{"compound": "Cd3SSe2", "space_group": "Cc", "method": "PW91", "remark": "doubtful: it includes the strain energy of another functional's geometry", "total-energy difference E − E(ordered Imm2) [meV/atom]": -0.318}
{"compound": "MoTaHfC₃", "space_group": "C2/m", "method": "WC", "remark": "doubtful: it includes the strain energy of another functional's geometry", "total-energy difference E − E(ordered Imm2) [meV/atom]": -5.175}
{"compound": "GaScAl2O6", "space_group": "Pmma", "system": "Pmma order with 67% unlike pairs", "method": "HSEsol", "remark": "doubtful: it includes the strain energy of another functional's geometry", "total-energy difference E − E(ordered Imm2) [meV/atom]": 14.69}
{"compound": "GeSc₂Se₂Te₂", "space_group": "C2", "system": "C2 site ordering", "method": "PBEsol", "total-energy difference E − E(ordered Imm2) [meV/atom]": -0.320}
{"compound": "HgZnMgTe₃", "space_group": "C222", "method": "r2SCAN+D3(BJ)-ATM", "remark": "doubtful: it includes the strain energy of another functional's geometry", "total-energy difference E − E(ordered Imm2) [meV/atom]": -0.470}